Calculated properties

Q: What does PBEsol give for ordered Ga2.5Al0.5As2N (P3m1)?
A: The Debye temperature from elastic constants is 328.2 K.

Task: estimate the optPBE-vdW result for Sc2NiAl8 intermetallic (P4/mmm).
Answer: theoretical energy gap 0.0 eV

Q: What does PBEsol give for Mo2RhIr intermetallic (Pmmm)?
A: The compression modulus is 318 GPa.

Task: estimate the r2SCAN+rVV10 result for Sn2ZnO2Cl2 (C2/m).
Answer: wavenumber of the lowest-lying optical phonon at the Brillouin zone centre (negative if imaginary) 83.59 1/cm